DFT results

| formula | space group | functional | remark | formation energy [eV/atom] |
|---|---|---|---|---|
| CaZrPb2O6 | F-43m | BEEF-vdW | doubtful: it includes the strain energy of another functional's geometry | -2.03 |